Calculated properties

1. Li₂Si₂O₅ (space group C2/c, #15): DFT-r2SCAN net magnetic moment μ 0.0 μB/atom
2. ZnTl₃Cl₅ (space group Fm3̄m, #225): r2SCAN+rVV10 E_f -1.2 eV/atom
3. CuYSi (space group P6₃/mmc, #194): PBEsol, quasi-harmonic to first order average linear thermal expansion coefficient at 300 K (PBEsol) 8.8 ×10⁻⁶ K⁻¹, DFT-PBEsol average linear TEC in the range 300–1000 K 9.6 ×10⁻⁶ K⁻¹, average Grüneisen parameter at 300 K (PBEsol) 1.18, PBEsol thermal pressure coefficient at 300 K 2.52 MPa/K, coefficient of linear thermal expansion parallel to the a axis at 300 K calculated with PBEsol 12.0 ×10⁻⁶ K⁻¹, axial thermal expansivity in the b direction at 300 K from DFT-PBEsol 12.0 ×10⁻⁶ K⁻¹
4. PdAcGe₃ (space group I4mm, #107): DFT-r2SCAN net magnetic moment μ 0.0 μB/atom